First-principles data

A neutral Ta vacancy in TaZrS4 in P2/m (24-atom cell, from the pure elements) was studied in PBE+D3(BJ), where its formation energy equals 4.8 eV.
Within PBEsol, a neutral Rb interstitial in Rb2Zr3OF12 in R-3m (36 atoms per supercell, pure elements as reference) is found to have a formation energy of 1.1 eV.
Neutral interstitial B in L12 WCo3 (32 atoms per supercell, pure elements as reference) was studied in PBE+rVV10L (remark: doubtful: it includes the strain energy of another functional's geometry), where its formation energy equals -0.1 eV.
A neutral O vacancy in stishovite (SiO2) in P42/mnm (24-atom cell, Si-rich) was studied in PBE+D3 (remark: doubtful: it includes the strain energy of another functional's geometry), where its formation energy equals 2.3 eV.